Simulation summary

amorphous phase of In-Ga-Zn-O with 2:2:1 cation stoichiometry, O atom (bonded to 2 In and 1 Ga; 3.05 Å from the defect) at interstitial H (charge -1; as H on metal; nearest metals Zn at 1.6 Å, In at 2.0 Å, In at 3.3 Å, Ga at 3.4 Å and In at 3.6 Å) / DFT (r2SCAN) (remark: such values missed their lab check; a learned potential made the glass; usually not the lowest form at this charge; includes a lasting rearrangement of the glass) / C_Q(¹⁷O): 6.03 MHz / quadrupole asymmetry parameter η: 0.34
InGaZnO₄ quenched into the amorphous state at 270 K ps⁻¹, O atom (bonded to 1 In and 3 Zn; 3.70 Å from the defect) at an O vacancy holding one H (charge -1; as H on metal; the missing O was bonded to 2 In and 1 Ga; nearest metals Zn at 1.7 Å, In at 2.0 Å, In at 2.5 Å, Zn at 3.0 Å and Ga at 3.5 Å) / LAK on r2SCAN geometries (remark: such values missed their lab check; a learned potential made the glass; it may ionize in a larger cell; metals trap two of the electrons, and in HSE06 such forms are almost never as stable as charge +1) / C_Q(¹⁷O): 2.32 MHz
amorphous phase of In-Ga-Zn-O with 1:3:2 cation stoichiometry, O atom (bonded to 1 In, 1 Ga and 1 Zn; 2.63 Å from the defect) at an O vacancy holding one H (charge +1; as H on metal; the missing O was bonded to 1 In, 1 Ga and 2 Zn; nearest metals Ga at 1.7 Å, Zn at 2.1 Å, Zn at 2.3 Å, In at 2.8 Å and Ga at 3.5 Å) / HSE06 on r2SCAN geometries (remark: such values missed their lab check; a learned potential made the glass) / C_Q(¹⁷O): 5.48 MHz
amorphous phase of In-Ga-Zn-O with 2:3:1 cation stoichiometry, O atom (bonded to 1 In and 2 Ga; 2.67 Å from the defect) at an O vacancy holding one H (charge -1; as H on metal; the missing O was bonded to 2 In and 1 Ga; nearest metals Ga at 1.8 Å, In at 2.2 Å, In at 2.2 Å, Ga at 3.4 Å and In at 3.5 Å) / DFT (r2SCAN) (remark: such values missed their lab check; a learned potential made the glass; it may ionize in a larger cell; metals trap two of the electrons, and in HSE06 such forms are almost never as stable as charge +1; includes a lasting rearrangement of the glass) / C_Q(¹⁷O): 3.15 MHz / quadrupole asymmetry parameter η: 0.45
amorphous In-Ga-Zn oxide (In:Ga:Zn = 1:1:4), O atom (bonded to 4 Zn; 3.08 Å from the defect) at interstitial H (charge +1; as a hydroxyl; nearest metals Zn at 2.3 Å, Ga at 2.4 Å, Ga at 2.7 Å, Zn at 2.8 Å and Zn at 3.2 Å) / LAK on r2SCAN geometries (remark: such values missed their lab check; a learned potential made the glass; includes a lasting rearrangement of the glass) / C_Q(¹⁷O): -2.50 MHz
amorphous phase of In-Ga-Zn-O with 10:1:1 cation stoichiometry, O atom (bonded to 4 In; 2.69 Å from the defect) at an O vacancy (charge 0; the missing O was bonded to 3 In; nearest metals In at 1.7 Å, In at 2.1 Å, In at 2.1 Å, In at 3.1 Å and In at 3.6 Å) / HSE06 on r2SCAN geometries (remark: such values missed their lab check; a learned potential made the glass) / C_Q(¹⁷O): 2.99 MHz
amorphous phase of In-Ga-Zn-O with 4:2:3 cation stoichiometry, O atom (bonded to 1 Ga and 2 Zn; 3.97 Å from the defect) at interstitial H (charge -1; as H on metal; nearest metals Zn at 1.8 Å, In at 1.9 Å, Zn at 3.0 Å, Zn at 3.1 Å and In at 3.2 Å) / DFT (r2SCAN) (remark: such values missed their lab check; a learned potential made the glass; usually not the lowest form at this charge; the sign means little, as η is near 1) / C_Q(¹⁷O): 4.26 MHz / quadrupole asymmetry parameter η: 1
amorphous In-Ga oxide (In:Ga = 1:1), O atom (bonded to 3 Ga at 1.83 to 2.14 Å), defect-free, quenched sample 4 / r2SCAN with semicore states (remark: such values missed their lab check; a learned potential made the glass) / C_Q(¹⁷O): 6.28 MHz
amorphous phase of In-Ga-Zn-O with 3:1:2 cation stoichiometry, O atom (bonded to 1 In and 3 Zn; 3.04 Å from the defect) at an O vacancy holding one H (charge +1; as H on metal; the missing O was bonded to 1 In, 1 Ga and 2 Zn; nearest metals Ga at 1.7 Å, In at 2.2 Å, Zn at 2.9 Å, Zn at 3.0 Å and Zn at 3.0 Å) / LAK on r2SCAN geometries (remark: such values missed their lab check; a learned potential made the glass; includes a lasting rearrangement of the glass) / C_Q(¹⁷O): 4.19 MHz
amorphous phase of In-Ga-Zn-O with 4:1:1 cation stoichiometry, O atom (bonded to 4 In; 3.60 Å from the defect) at an O vacancy (charge 0; the missing O was bonded to 3 In and 1 Zn; nearest metals In at 1.9 Å, In at 2.0 Å, In at 2.4 Å, Zn at 2.7 Å and Ga at 3.6 Å) / HSE06 on r2SCAN geometries (remark: such values missed their lab check; a learned potential made the glass; it may ionize in a larger cell) / C_Q(¹⁷O): 0.99 MHz
amorphous phase of In-Ga-Zn-O with 2:1:1 cation stoichiometry, O atom (bonded to 1 In and 2 Ga; 3.76 Å from the defect) at an O vacancy holding two H (charge +2; as one H on metal and a hydroxyl; the missing O was bonded to 4 In; nearest metals In at 2.0 Å, In at 2.3 Å, In at 2.4 Å, In at 2.7 Å and In at 3.6 Å) / HSE06 on r2SCAN geometries (remark: such values missed their lab check; a learned potential made the glass) / C_Q(¹⁷O): 4.10 MHz
amorphous Ga₂O₃ (a-Ga₂O₃), O atom (bonded to 3 Ga; 2.84 Å from the defect) at interstitial H (charge -1; as H on metal; nearest metals Ga at 1.6 Å, Ga at 2.1 Å, Ga at 2.8 Å, Ga at 2.8 Å and Ga at 3.5 Å) / LAK on r2SCAN geometries (remark: such values missed their lab check; a learned potential made the glass; usually not the lowest form at this charge) / C_Q(¹⁷O): 4.78 MHz
amorphous phase of In-Ga-Zn-O with 1:2:1 cation stoichiometry, O atom (bonded to 2 Ga and 1 Zn at 1.80 to 2.02 Å), non-defective cell, melt-quench realization 3 / DFT (r2SCAN) (remark: such values missed their lab check; a learned potential made the glass) / C_Q(¹⁷O): 4.96 MHz / quadrupole asymmetry parameter η: 0.48
amorphous phase of In-Ga-Zn-O with 1:1:2 cation stoichiometry, O atom (bonded to 2 In and 1 Ga at 1.92 to 2.17 Å), non-defective cell, melt-quench realization 2 / DFT (r2SCAN) (remark: such values missed their lab check; a learned potential made the glass; the sign means little, as η is near 1) / C_Q(¹⁷O): 3.55 MHz / quadrupole asymmetry parameter η: 1
amorphous ternary oxide containing indium and zinc in a mole ratio of 1 to 1, O atom (bonded to 3 In and 1 Zn at 1.95 to 2.28 Å), non-defective cell, melt-quench realization 1 / LAK on r2SCAN geometries (remark: such values missed their lab check; a learned potential made the glass) / C_Q(¹⁷O): 1.90 MHz
amorphous In-Ga-Zn oxide (In:Ga:Zn = 2:1:3), O atom (bonded to 3 In and 1 Zn; 3.14 Å from the defect) at an O vacancy holding one H (charge +1; as H on metal; the missing O was bonded to 1 In and 2 Zn; nearest metals Zn at 2.0 Å, Zn at 2.2 Å, In at 2.5 Å, Zn at 3.0 Å and In at 3.1 Å) / HSE06 on r2SCAN geometries (remark: such values missed their lab check; a learned potential made the glass) / C_Q(¹⁷O): 2.73 MHz
amorphous In-Ga oxide (In:Ga = 3:1), O atom (bonded to 3 Ga; 3.57 Å from the defect) at interstitial H (charge -1; as H on metal; nearest metals In at 1.8 Å, In at 1.9 Å, Ga at 2.8 Å, Ga at 3.0 Å and Ga at 3.7 Å) / LAK on r2SCAN geometries (remark: such values missed their lab check; a learned potential made the glass; usually not the lowest form at this charge) / C_Q(¹⁷O): 3.37 MHz